Simulation summary

orthorhombic chromium monoboride by HISS => N(E) within ~0.2 eV of EF 0.410 states/eV per atom, ⟨vF⟩ 5.104 10⁵ m/s
TaRhNiZn (space group No. 119), (100) facet, 5.8 Å thick layer by HSE06 => N(E) within ~0.2 eV of EF 0.421 states/eV per atom
LaHfAu2Ga2 (space group No. 187), (11-20) facet, 4.4 Å thick layer by SG4 => N(E) within ~0.2 eV of EF 1.196 states/eV per atom
ordered TiTa0.5Nb1.5 (space group No. 2), (010) facet, 16.0 Å thick layer by PBEsol => N(E) within ~0.2 eV of EF 1.456 states/eV per atom
Sc3Ir2Co (space group P-3m1), (10-10) surface, 7.7 Å film by HISS => N(E) within ~0.2 eV of EF 0.315 states/eV per atom, spin polarization near EF 11.95 %, maximum local spin moment 1.763 Bohr magnetons
Ba2Ir3O8 (space group No. 12), (110) facet, 5.6 Å thick layer by r2SCAN => N(E) within ~0.2 eV of EF 0.451 states/eV per atom
FeNiZn2 (space group No. 123), (110) facet, 5.5 Å thick layer by HSE12s => N(E) within ~0.2 eV of EF 0.362 states/eV per atom, spin polarization near EF -23.82 %, maximum local spin moment 3.362 Bohr magnetons
MoCoNi2Si5 (space group I-4m2), (100) surface, 5.6 Å film by LDA => N(E) within ~0.2 eV of EF 0.741 states/eV per atom
Li2CdSb (space group No. 225), (110) facet, 9.5 Å thick layer by r2SCAN => N(E) within ~0.2 eV of EF 0.346 states/eV per atom
TaNb9 (space group P4/mmm), (110) surface, 6.9 Å film by HSE12s (remark: doubtful) => N(E) within ~0.2 eV of EF 1.107 states/eV per atom
In5Se (space group No. 8), (010) facet, 5.8 Å thick layer by LDA (remark: doubtful) => N(E) within ~0.2 eV of EF 0.352 states/eV per atom
HfCrSi (space group No. 62), (010) facet, 5.1 Å thick layer by PBEsol (remark: doubtful) => N(E) within ~0.2 eV of EF 0.724 states/eV per atom, spin polarization near EF 5.02 %, maximum local spin moment 2.285 Bohr magnetons
Ba2CaAu (space group R3m) by HSE06 => N(E) within ~0.2 eV of EF 1.050 states/eV per atom, ⟨vF⟩ 2.595 10⁵ m/s
PtNi4 (space group No. 87), (110) facet, 8.0 Å thick layer by LDA => N(E) within ~0.2 eV of EF 1.829 states/eV per atom, spin polarization near EF -63.45 %, maximum local spin moment 0.720 Bohr magnetons
TaRu (space group No. 65), (010) facet, 10.1 Å thick layer by PBEsol => N(E) within ~0.2 eV of EF 0.895 states/eV per atom
Rh5Cu (space group No. 12), (110) facet, 13.6 Å thick layer by BEEF-vdW => N(E) within ~0.2 eV of EF 1.721 states/eV per atom
Cr3C (space group No. 62), (010) facet, 16.5 Å thick layer by HSE06 => N(E) within ~0.2 eV of EF 0.521 states/eV per atom
TaW4 (space group I4/m), (100) surface, 17.8 Å film by MGGAC => N(E) within ~0.2 eV of EF 0.529 states/eV per atom
La2AgSn2 (space group No. 127), (100) facet, 15.2 Å thick layer by r2SCAN+SOC => N(E) within ~0.2 eV of EF 0.647 states/eV per atom
half-Heusler HfRuSb by TM => N(E) within ~0.2 eV of EF 1.232 states/eV per atom, ⟨vF⟩ 2.943 10⁵ m/s
V6WO12 (space group No. 148), (10-11) facet, 11.2 Å thick layer by r2SCAN => N(E) within ~0.2 eV of EF 0.224 states/eV per atom, spin polarization near EF 100 %, maximum local spin moment 1.700 Bohr magnetons
VCr (space group Fd-3m), (111) surface, 10.0 Å film by r2SCAN+rVV10 => N(E) within ~0.2 eV of EF 1.092 states/eV per atom
Sr2Ca2Mg (space group No. 139), (100) facet, 4.2 Å thick layer by HSE06 (remark: doubtful) => N(E) within ~0.2 eV of EF 1.167 states/eV per atom
YMnC2 (space group No. 194), (11-20) facet, 5.0 Å thick layer by r2SCAN (remark: doubtful: the cells may differ in a second way, such as a distortion that only some of them made, so their differences needn't come from the stated change) => N(E) within ~0.2 eV of EF 0.387 states/eV per atom, spin polarization near EF 4.44 %, maximum local spin moment 2.442 Bohr magnetons